First-principles data

Compound  Case  Method  Remark  Initial-state chemical shift of the O 1s binding energy from its mean in the defect-free film [eV]  Initial-state oxygen 1s core-electron binding energy minus that of the same atom without the defect [eV]
amorphous Ga2O3  O atom (bonded to 3 Ga; 3.77 Å from the defect) at interstitial H (charge +1; as a hydroxyl; nearest metals Ga at 2.2 Å, Ga at 2.3 Å, Ga at 2.6 Å, Ga at 2.9 Å and Ga at 2.9 Å)  r2SCAN meta-GGA  not checked against measurements; a learned potential made the glass; includes a lasting rearrangement of the glass; without the cell's charged background, about 0.2 eV higher per unit of positive charge; with the core hole its sign may differ  0.73  0.86